First-principles data

At the PBEsol level, Mg2ZrFeRh4 (P4/mmm) shows a lattice constant a of 4.363 Å, a lattice constant c of 6.215 Å, a density of 8.523 g/cm³, a mean distance to the nearest neighbour of 2.657 Å and a mean distance from Zr to its 8 nearest neighbours of 2.722 Å.
At the r2SCAN level, the (11-20) surface of KZnSb (P-6m2) (4.5 Å film) shows a surface energy of 0.45 J/m².
According to PBEsol, Ca3Zn5Ru2O12 (R32) (remark: doubtful: the cell and its end members may not have kept one structure) has an energy of mixing from Ca4RuO6 and Zn4RuO6 in the R-3c structure of 9.091 meV/atom.
According to PBEsol, FeCo4Ni2 (11-20) (R3m) (3.7 Å film) has a mean distance to the nearest neighbour of 2.311 Å, a distance between the film's outermost nuclei of 2.387 Å and a shortest distance between two atoms of 2.223 Å.